crystal	system	theory	remark	result
sphalerite ZnSe	(Va_Zn–Va_Zn) defect complex, charge -2, atom: Se with 1 Se at 2.44 Å and 2 Zn at 2.49 Å, 1.9 Å from the defect	PBEsol ΔSCF on r²SCAN geometries	such values missed their lab check, which had only other elements; less sure, as charge may have moved towards the hole	binding-energy shift of the Se 3d photoemission peak from its position in the defect-free material -0.23 eV
monolayer WSe2 capped with amorphous HfO2	Se atom (bonded to 3 W at 2.49 to 2.52 Å; 3.0 Å from the defect's centre; 1.7 Å into the monolayer WSe2 from the interface) at an O dangling bond (backed by two Hf) with Cl in place of the O (charge 0; 0.9 Å into the amorphous HfO2 from the interface) in a stack	HSE06 ΔSCF on HSE06+D3(BJ) geometries	atoms' shifts narrowly missed their lab check; one small model of the interface	EB(Se 3d, with defect) − EB(Se 3d, same atom without defect) -0.18 eV